Calculated properties

Within r²SCAN, AlTi (P4/mmm) (L1₀, (001)[100] shear, other stresses relaxed) (remark: run without spin, though a magnetic state lies lower at the highest stress) is found to have a Ti-Al bond length (most elongated bond of this type) under a shear strain of 17.5% of 3.191 Å.